First-principles data

LAK on r²SCAN geometries run on amorphous In-Zn mixed oxide with a molar In-to-Zn ratio of 1:5, O atom (bonded to 4 Zn; 3.87 Å from the defect) at interstitial H (charge -1; as a hydroxyl; nearest metals Zn at 2.3 Å, Zn at 2.3 Å, Zn at 2.5 Å, Zn at 2.5 Å and In at 2.6 Å) (remark: such values missed their lab check; a learned potential made the glass; it may ionize in a larger cell; metals trap two of the electrons, and in HSE06 such forms are almost never as stable as charge +1) finished: ¹⁷O NMR quadrupolar coupling parameter C_Q = -1.85 MHz
HSE06 on r²SCAN geometries run on amorphous In-Zn mixed oxide with a molar In-to-Zn ratio of 1:1, O atom (bonded to 2 In and 2 Zn at 1.96 to 2.19 Å), defect-free, melt-quenched sample 7 (remark: such values missed their lab check; a learned potential made the glass) finished: ¹⁷O NMR quadrupolar coupling parameter C_Q = -2.62 MHz
LAK on r²SCAN geometries run on Ga2O3 in the amorphous state, O atom (bonded to 2 Ga; 3.75 Å from the defect) at an O vacancy (charge 0; the missing O was bonded to 3 Ga; nearest metals Ga at 1.4 Å, Ga at 1.7 Å, Ga at 2.3 Å, Ga at 3.3 Å and Ga at 3.4 Å) (remark: such values missed their lab check; a learned potential made the glass; includes a lasting rearrangement of the glass) finished: ¹⁷O NMR quadrupolar coupling parameter C_Q = 5.52 MHz
HSE06 on r²SCAN geometries run on amorphous Ga-Zn mixed oxide with a molar Ga-to-Zn ratio of 1:1, O atom (bonded to 2 Ga and 1 Zn; 2.92 Å from the defect) at an O vacancy holding one H (charge +1; as H on metal; the missing O was bonded to 2 Ga and 1 Zn; nearest metals Ga at 1.8 Å, Zn at 2.0 Å, Ga at 3.1 Å, Ga at 3.5 Å and Zn at 3.6 Å) (remark: such values missed their lab check; a learned potential made the glass) finished: ¹⁷O NMR quadrupolar coupling parameter C_Q = 4.69 MHz